With r²SCAN+rVV10, we obtain for Zr<sub>2</sub>BeGeTe (space group P-6m2, no. 187) a calculated density of 6.98 g/cm³, a decomposition energy (negative if stable) of -13 meV/atom, an E<sub>coh</sub> of 5.37 eV atom⁻¹ and a DOS at the Fermi level of 0.26 per eV per atom. Calculations on CsGaTe<sub>2</sub> (space group C2/c, no. 15) with r²SCAN+rVV10 yield a calculated density of 4.89 g/cm³, a decomposition energy (negative if stable) of -63 meV/atom and an E<sub>coh</sub> of 3.10 eV atom⁻¹. Calculations on FeOsSi4 (space group Cmce) with r2SCAN meta-GGA yield a calculated density of 7.52 g/cm³, a decomposition energy (negative if stable) of 18 meV/atom and an E<sub>coh</sub> of 5.61 eV atom⁻¹. Calculations on La<sub>2</sub>FeInO<sub>6</sub> (space group C2/m, no. 12) with r²SCAN+U yield a calculated density of 6.87 g/cm³ and a decomposition energy (negative if stable) of 42 meV/atom. With r2SCAN meta-GGA, we obtain for tetragonal Al6LuY (space group P4/mmm, no. 123) a calculated density of 4.75 g/cm³, a decomposition energy (negative if stable) of 17 meV/atom, an E<sub>coh</sub> of 4.19 eV atom⁻¹ and a DOS at the Fermi level of 0.29 per eV per atom. With r2SCAN meta-GGA, we obtain for TiW<sub>6</sub>Re<sub>3</sub> (space group R-3m, no. 166) a calculated density of 18.32 g/cm³, a decomposition energy (negative if stable) of 14 meV/atom, an E<sub>coh</sub> of 7.66 eV atom⁻¹ and a DOS at the Fermi level of 0.40 per eV per atom. Calculations on LaCu<sub>4</sub>Ti<sub>2</sub>TaO<sub>12</sub> (space group P-1, no. 2) with r²SCAN+U yield a calculated density of 6.71 g/cm³. Calculations on KCuSe<sub>4</sub> (space group P2<sub>1</sub>3, no. 198) with r2SCAN meta-GGA yield a calculated density of 3.73 g/cm³, a decomposition energy (negative if stable) of 70 meV/atom and an E<sub>coh</sub> of 2.89 eV atom⁻¹. Calculations on Cu<sub>2</sub>ZnNiO<sub>4</sub> (space group P4<sub>1</sub>22, no. 91) with r²SCAN+U yield a calculated density of 6.72 g/cm³. With r2SCAN meta-GGA, we obtain for V<sub>3</sub>P<sub>5</sub> (space group Cm, no. 8) a calculated density of 4.77 g/cm³, a decomposition energy (negative if stable) of 24 meV/atom, an E<sub>coh</sub> of 4.57 eV atom⁻¹ and a DOS at the Fermi level of 0.16 per eV per atom. With r²SCAN+rVV10, we obtain for MgSb<sub>3</sub> (space group Im-3m, no. 229) a calculated density of 5.86 g/cm³, a decomposition energy (negative if stable) of 136 meV/atom, an E<sub>coh</sub> of 2.62 eV atom⁻¹ and a DOS at the Fermi level of 0.58 per eV per atom. Calculations on matlockite-type bismuth oxychloride with r²SCAN+rVV10 yield a calculated density of 7.76 g/cm³, a decomposition energy (negative if stable) of -121 meV/atom and an E<sub>coh</sub> of 3.74 eV atom⁻¹. As measured, it has a density of 7.7 g/cm³ (bismoclite, calculated from X-ray cell). Calculations on Gd<sub>3</sub>O<sub>3</sub>N (space group I4<sub>1</sub>32, no. 214) with r2SCAN meta-GGA yield a calculated density of 7.58 g/cm³, a decomposition energy (negative if stable) of 148 meV/atom and an E<sub>coh</sub> of 6.64 eV atom⁻¹. With r2SCAN meta-GGA, we obtain for LaPtSb (space group F-43m, no. 216) a calculated density of 9.47 g/cm³, a decomposition energy (negative if stable) of 43 meV/atom and an E<sub>coh</sub> of 5.35 eV atom⁻¹. With r²SCAN+D4, we obtain for AsP (space group P6<sub>3</sub>mc, no. 186) a calculated density of 3.89 g/cm³, a decomposition energy (negative if stable) of 63 meV/atom and a DOS at the Fermi level of 0.11 per eV per atom. Calculations on Mg2TiGeO6 (space group R3) with r2SCAN meta-GGA yield a calculated density of 4.42 g/cm³, a decomposition energy (negative if stable) of 30 meV/atom and an E<sub>coh</sub> of 5.67 eV atom⁻¹.